Computed values

Within LDA (VWN), Ta₃Sc₂Zn (space group P4/mmm) is found to have a density of states within about 0.2 eV of the Fermi level of 1.036 states/eV per atom.
Within PET-OMat-S (machine-learned potential), AgLi₂PS₄ (space group I4̄2m) (+6.75% [100]/[001] shear strain) is found to have a lowest optical phonon at the zone centre (negative if imaginary) of 53.72 cm⁻¹.
ordered AlAs₀.₅Sb₀.₅ (space group P4/nmm) was studied in GGA-PBEsol, where its lowest optical phonon at the zone centre (negative if imaginary) equals 48.77 cm⁻¹.
Within r2SCAN meta-GGA, CuAg₃O₂ (space group C2/m) is found to have a density of 7.864 g/cm³, a mean distance to the nearest neighbour of 2.042 Å, a mean distance from Cu to its 2 nearest neighbours of 1.820 Å and a mean distance from Ag to its 2 nearest neighbours of 2.264 Å.
Zr₃RhAl₃Ge₂ (space group P6̄2m) was studied in GGA-PBEsol (remark: without LO-TO splitting), where its top optical phonon equals 381 cm⁻¹.
ordered Hg₀.₂₅Cd₀.₇₅S₀.₇₅Te₀.₂₅ (space group R3m) (using the HgZn₃S₃Te cell parameters) was studied in r2SCAN meta-GGA, where its mean distance to the nearest neighbour equals 2.435 Å and its mean distance from the Cd site to its 4 nearest neighbours equals 2.434 Å.
Within Stillinger-Weber (force field), CdZn2S3 (space group I-4m2) (+3% biaxial strain in the (001) plane, other dimensions held) is found to have an energy relative to the unstrained cell of 20.55 meV/atom and a mean in-plane stress, positive in tension of 4.840 GPa.
Within PBEsol+SOC, FeRh₂In (space group Fm3̄m) is found to have a density of states within about 0.2 eV of the Fermi level of 1.070 states/eV per atom, a largest spin moment on one atom of 3.217 μB and a largest orbital moment on one atom, in size of 0.095 μB.
BaAgGa₆ (space group P4/mmm) was studied in GGA-PBEsol, where its lattice constant a equals 4.554 Å, its lattice constant c equals 7.904 Å, its density equals 6.722 g/cm³ and its mean distance to the nearest neighbour equals 2.716 Å.
Within Stillinger-Weber (force field), ordered Cd₀.₅Zn₀.₅Se (space group R3m) is found to have a volume of 25 Å³ per atom.
Within HLE17, YSc2In3TeS5 (space group Cm) (remark: doubtful) is found to have a hole mass (harmonic mean over directions) of 0.721 m_e.
Within HSE06 hybrid DFT, Y₄S₃O₄ (space group Amm2) is found to have a computed smallest direct gap of 3.083 eV and a hole mass (harmonic mean over directions) of 0.821 m_e.
Within GGA-PBEsol, Rb2K3AgO2Te (space group Pmm2) is found to have a transverse speed of sound in a polycrystal of 1.778 km/s and an elastic Debye temperature of 188.6 K.
Within MS0, Cd2TaAlB8 (space group P6/mmm) is found to have a density of states within about 0.4 eV of the Fermi level of 0.180 states/eV per atom.
Within r²SCAN+SOC, ordered PbSnSe₀.₅Te₁.₅ (space group R3m) (-1% (0001) biaxial strain) is found to have an energy relative to the unstrained cell of 1.286 meV/atom and a mean in-plane stress, positive in tension of -0.643 GPa.
Within GGA-PBEsol, Ca2HfVN4 (space group P2/m) is found to have an energy of formation of -1.4 eV per atom.
Ru2PtAl3 (space group Cmmm) was studied in mBEEF, where its density of states within about 0.2 eV of the Fermi level equals 0.215 states/eV per atom.
MoRu3 (space group P63/mmc) was studied in HSEsol+SOC, where its computed band gap equals 0.0 eV.
Within r2SCAN meta-GGA, ordered Cs₀.₅Rb₀.₅GeF₃ (space group Pm) (remark: without LO-TO splitting) is found to have a top optical phonon of 565 cm⁻¹.
Within r2SCAN meta-GGA, Au₂HPS₄ (space group P1) (using the Ag₂HPS₄ cell parameters) is found to have a lowest optical phonon at the zone centre (negative if imaginary) of 39.59 cm⁻¹, a mean electronic relative permittivity of 6.939 and a long-wavelength refractive index (mean over directions) of 2.634.
Within r2SCAN meta-GGA, BaIrNiCu (space group R3m) (-0.8% biaxial strain in the (0001) plane) is found to have a lattice constant a of 4.203 Å, a lattice constant c of 16.25 Å, a density of 9.057 g/cm³, a mean distance to the nearest neighbour of 2.575 Å, a shortest distance from Ni to its first shell of neighbours of 2.432 Å and a longest distance from Ni to its first shell of neighbours of 2.494 Å.
chalcopyrite silver aluminum diselenide was studied in HSE06 hybrid DFT, where its computed band gap equals 2.3 eV. In experiments on AgAlSe2 (I-42d), the band gap is 2.55 eV (chalcopyrite).
NaLi3Be2S4 (space group Cm) was studied in r²SCAN+D3(BJ), where its mean electronic relative permittivity equals 4.136 and its long-wavelength refractive index (mean over directions) equals 2.034.
Within SevenNet-l3i5 (machine-learned potential), LaRh₂Si₂N (space group I4/mmm) (remark: without LO-TO splitting) is found to have a top optical phonon of 762 cm⁻¹.